Compound, Space group, Functional, D_calc [g/cm3], Energy relative to the most stable decomposition products [meV/atom], Crystal binding energy relative to isolated atoms [eV per atom]
BeB7, Ima2, r²SCAN+rVV10, 2.35, 15, 6.07